DFT (r2SCAN) gives orthorhombic Hf3Nb (Cmcm) an atomic volume of 21.1 Å³/atom. DFT (r2SCAN) gives SrHOF (P63mc) an electron effective mass of 0.50 m₀. DFT (r2SCAN) predicts that Ca4SnGeSe6 (C2/m) (remark: doubtful) has a hole effective mass (harmonic mean over directions) of 0.351 m₀. DFT-PBEsol predicts that rhombohedral HgZn3S2Se2 (R3m) (-1% biaxial strain in the (0001) plane) has a strain energy per atom of 1.814 meV/atom and an average of the two in-plane principal stresses (tension taken as positive) of -1.194 GPa. MACE-MPA-0 (machine-learned potential) predicts that cubic MgMo5Te8 (F-43m) has a softest optical mode frequency at q = 0 (negative if unstable) of 32.73 1/cm. MACE-MPA-0 (machine-learned potential) predicts that rhombohedral Al5N2PAs2 (R3m) has an isotropic shear modulus μ (Hill approximation) of 33.35 GPa, an E_Hill of 89.58 GPa, an elastic modulus C11 of 123.5 GPa, an elastic modulus C12 of 73.20 GPa, an elastic modulus C13 of 63.68 GPa and an elastic modulus C33 of 230.9 GPa. Measurements on SnO2 (P42/mnm) find a band gap of 3.6 eV (bulk). HSE06+D3(BJ) predicts that fluorite-type SnO2 has a computed smallest direct gap of 3.201 eV. WC predicts that rhombohedral CsK2Au3Sb2 (R-3m) has a formation energy of -0.46 eV per atom. DFT-PBEsol predicts that UCo2Si2 (P4/nmm) has a polycrystalline transverse sound velocity of 2.517 km s⁻¹ and a Debye temperature from elastic constants of 351.8 K. hybrid DFT (HSE06) gives monoclinic Y2CuAgSe4 (C2/m) (C2/m order with 100% unlike pairs) a total energy with respect to the Pm-ordered phase of 3.193 meV/atom. hybrid DFT (HSE06) predicts that monoclinic K4AuCuAsP (Cm) (at 1 GPa) has a computed smallest direct gap of 1.818 eV and a hole effective mass (harmonic mean over directions) of 1.618 m₀. EAM (force field) predicts that tetragonal MgZrNi2 (P42/mmc) has a polycrystalline transverse sound velocity of 2.499 km s⁻¹ and a Debye temperature from elastic constants of 329.0 K. DFT (LDA) predicts that trigonal NaCaSbCl6 (P312) has an electron effective mass of 1.08 m₀. DSH predicts that orthorhombic C14H8ClNO2 (P212121) (at 4.5 GPa) has a computed smallest direct gap of 3.443 eV. DFT-PBEsol gives monoclinic Rb3NaAg2Bi2 (Pm) a computed smallest direct gap of 0.833 eV. PET-OMat-S (machine-learned potential) predicts that MnFePdNi5 (P4/mmm) has an elastic modulus C44 of 122.8 GPa, a Poisson's ratio (Hill) of 0.239, a speed of sound (longitudinal, polycrystalline) of 5.237 km s⁻¹, a polycrystalline transverse sound velocity of 3.066 km s⁻¹ and a Debye temperature from elastic constants of 445.0 K. DFT-PBEsol predicts that tetragonal CrFe5Zn2 (I4/mmm) (remark: doubtful) has an average DOS within approximately ±0.2 eV of the Fermi level of 0.680 states/eV per atom, a spin polarization ratio near the Fermi energy of -19.70 %, a largest single-site spin moment (m_max) of 1.647 μB, a magnetocrystalline anisotropy energy (positive for an easy axis) of 0.082 meV/atom, a magnetocrystalline anisotropy constant K (K > 0 for an easy axis) of 1.186 MJ/m³ and an orbital moment m_orb of the most strongly magnetic element of -0.004 μB. DFT-PBEsol gives cubic YPt4Ag (F-43m) a bulk modulus of 194 GPa. hybrid DFT (HSE06) predicts that Ti2VRuN4 (P-6m2) has a formation energy of -0.83 eV per atom. PET-OMAD-S (machine-learned potential) predicts that YAu4Li2 (I4/mmm) has an elastic modulus C44 of 14.26 GPa, a Poisson's ratio (Hill) of 0.384, a speed of sound (longitudinal, polycrystalline) of 3.198 km s⁻¹, a polycrystalline transverse sound velocity of 1.386 km s⁻¹ and a Debye temperature from elastic constants of 178.8 K. r2SCAN+SOC gives hexagonal HfNi6Ge6 (P6/mmm) (+1.5% biaxial strain in the (0001) plane) an atomic volume of 13.5 Å³/atom. DFT (r2SCAN) predicts that Mo2FePt9 (P4/mmm) has a bulk modulus of 260 GPa. DFT (LDA) predicts that Sc5CoGa4 (P4/mmm) (-2% biaxial strain in the (001) plane) has a computed band gap of 0.00 eV. PBEsol+DMFT predicts that hexagonal TaNbPd6 (P-6m2) has a maximum dynamically screened moment of a d shell in the paramagnetic state of 0.204 μB, a highest instantaneous on-site magnetic moment of the d electrons of 1.778 μB and a mass enhancement factor of 1.087.